Calculated properties

r²SCAN run on Ga₂O₃ in C2/m, #12, cleavage along the (101) plane, prototype: β-Ga2O3, cell: b < c < a, beta = 104°, cut: corrugated, interlock: 1.27 Å, termination: Ga/Ga (remark: this cut was chosen for its relaxed work, and a flat one may break fewer bonds) finished: maximum atomic moment m_max at a rigid cleavage opening of 2.6 Å = 0.25 Bohr magnetons, maximum atomic moment m_max at a rigid cleavage opening of 3.6 Å = 0.30 Bohr magnetons, maximum local magnetic moment at large rigid separation = 0.32 Bohr magnetons